First-principles data

We ran RPBE on rescaled r²SCAN geometries on a freestanding NW (wire axis ∥ [111], D = 1.97 nm) of Ta in #229 (48-atom repeat unit) and found that its density of states at the Fermi level is 1.15 states/(eV atom).
When α-In2Se3-structured In2S3 bilayer, face to face through the fourfold sides, AcBbA BcCaB → AcBbA CaAbC sliding (under -4% biaxial strain, stacking listed bottom to top, anions in uppercase) is calculated with LDA (remark: not checked against measurements; a layer's own planes slip at some shifts, so it may keep its form only by symmetry; the LDA lacks long-range dispersion), the interlayer adhesion energy is 8.88 meV/Å².
When a P atom (bonded to 3 H, and to Ga of the surface) of intact adsorbed PH3 on clean GaAs(110) surface (θ = 0.74 nm⁻²) is calculated with r²SCAN ΔSCF on r²SCAN+rVV10 geometries (remark: its lab check passed, but had no case like this), the binding energy Eb of the phosphorus 2p3/2 level with respect to the vacuum level of the surface without adsorbates (calibrated to one measured line) is 136.42 eV.
When the transition state in the aqueous oxidation of the Si-Si bond of Si(SiH3)(OH)2-SiH3 (a cluster model of silicon) by H2O2 (no further explicit waters, etchant at 1 mol/L, one-step oxidation; at this point: 2 Si-O bonds form, Si-Si breaks, O-O breaks and H transfer) is calculated with B3LYP-D4/C-PCM, the Si–Si_LG distance (LG: leaving group) is 2.480 Å, the magnitude of the imaginary frequency ν‡ is 534 cm^-1, the incipient Si–O bond length is 1.956 Å and the angle between the incoming and leaving groups at the reaction center is 70 deg.
We ran DD-PBE0 on HSE06 geometries on the beryllium-boron pair (Be_Ga–B_Ga) in wurtzite GaN (charge 0, spin 1/2, about Cs symmetry, nucleus: Be with 3 N at 1.70 to 1.71 Å, part of the defect, 2.83 Å from the atom with the most spin) and found that its ⁹Be isotropic hyperfine interaction constant a is 0.52 MHz, its dipolar hyperfine coupling constant T of ⁹Be (A∥ = a_iso + 2T) is -0.46 MHz, its beryllium-9 nuclear quadrupole coupling constant (NQCC) is 2.14 MHz and its Voronoi atomic spin population ρ is 0.006 electrons.
We ran G0W0@ωB97X-D3(BJ)//ωB97X-D3(BJ) on gaseous HfCpCl2 (name: dichloro(cyclopentadienyl)hafnium) (remark: not checked against measurements) and found that its binding energy of the occupied level numbered 13 from the HOMO, degenerate sets counted once is 24.0 eV and its binding energy of the occupied level numbered 14 from the HOMO, degenerate sets counted once is 27.8 eV.
When a substitutional sodium impurity at the zinc site in zinc blende ZnS in #216 (charge -1, atom: S with 3 Zn at 2.28 Å and 1 Na at 2.55 Å, 2.6 Å from the defect) is calculated with r2SCAN, the S Bader charge q (ground state) is -1.02 e and the change in S Bader charge relative to the perfect crystal is -0.08 e.
We ran DD-PBE0 on HSE06 geometries on the magnesium-magnesium pair (Mg_Hf–Mg_Hf) in o-HfO2 in #29 (charge -1, spin 1/2, about C1 symmetry, nucleus: O with 1 O at 1.33 Å, 1 Mg at 2.06 Å and 1 Hf at 2.30 Å, with the most spin) (remark: this charge is never the stable one; the electron may be partly the host's own) and found that its ¹⁷O isotropic hyperfine coupling constant is -40.1 MHz, its ¹⁷O anisotropic hfi parameter (A∥ − a)/2 is -86.4 MHz and its Voronoi atomic spin population ρ is 0.493 electrons.
We ran ωB97X-D3(BJ) on the gas-phase reaction Hf(CH3O)3Cp + SiH(OSiH3)3 → HfH(CH3O)3 + Si(OSiH3)3(cyclo[CHCHCHCHCH]) (second reactant: a molecular model of a hydride; surface modeled: silica) and found that its reaction entropy ΔSr (298 K, 1 bar) is 7.8 J/(mol K) and its zero-point energy difference (products minus reactants) is -6.4 kJ/mol.
We ran r2SCAN on a free-standing 0.66 nm thick (112) film of NbP in I41md (6 atomic layers, unlike faces with the top one Nb-terminated, with 3.4 N atoms/nm² adsorbed in an ordered layer on the top face, 300 K, current along [1-10], by projection on atomic spheres) (remark: magnetic here, unlike the bulk, perhaps spuriously; functionals differ widely on its moments) and found that its layer-resolved ballistic conductance fraction (layer 6 from the top, P plane) is 3.7 %.
When a Ga atom (bonded to 3 O at 1.77 to 1.95 Å and 1 N at 1.95 Å; 2.4 Å from the defect's centre; 1.2 Å into the amorphous SiO2 from the interface at the N face (000-1) of GaN) at interstitial H (charge +1; 3.4 Å into the amorphous SiO2 from the interface at the N face (000-1) of GaN) in a stack of SiO2/GaN stack with interfaces on the polar GaN faces is calculated with HSE06 ΔSCF (remark: atoms' shifts narrowly missed their lab check; one small model of the interface; includes this model's interface dipole), the ΔBE(Ga 2p) vs. the interior average of defect-free GaN is 1.23 eV.
When outward diffusion of N at the Al/Ni-terminated NiAl(110) surface (the most weakly bound atom of an adsorbed layer of 5.7 N atoms/nm² (4 per cell), with the others left on the surface, from its most stable site up to 2.15 Å deep to that on the surface) is calculated with RPBE + harmonic transition-state theory on rescaled rev-vdW-DF2 geometries and vibrations (remark: not checked against measurements), the lg(k/s⁻¹) at 200 °C is 2.7, the lg(k/s⁻¹) at 300 °C is 4.5 and the lg(k/s⁻¹) at 400 °C is 5.7.